- hexagonal Zn3SeTe2 (space group P63mc), (10-10) face, slab thickness = 3.6 Å: LDA conduction band minimum below the vacuum level 3.4 eV